At the hybrid DFT (HSE06) level, a substitutional La impurity at the Hf site (La_{Hf}) in a-O66.67Hf33.33 (site-to-site average) (remark: this method missed its lab check; a learned potential made the glass; only 3 of 6 sites gave a value) shows a 0 → -1 charge transition level above the valence band top, atoms fixed in the relaxed structure of charge state 0 of 2.70 eV and a vertical CTL (0 → -1) depth from the CBM of 2.93 eV.
According to r2SCAN+rVV10, amorphous Ge18S82 (remark: a learned potential made the glass) has an electronic contribution to the dielectric constant of 4.46 and a static dielectric constant of 5.47.
According to DFT (r2SCAN), a-Fe55Co22Mo10B13 (at.%) (remark: a learned potential made the glass) has a specific heat capacity in the harmonic approximation at 500 K of 0.435 J/g·K and a specific heat capacity in the harmonic approximation at 600 K of 0.442 J/g·K.
At the hybrid DFT (HSE06) level, the Cd(Zn) defect in non-crystalline InGaZnO (atomic ratio In:Ga:Zn:O = 14.3:14.3:14.3:57.1) (remark: this method missed its lab check; a learned potential made the glass) shows a spread (1σ) across sites of the vertical defect level above E_v for charge +1 to 0 of 0.06 eV.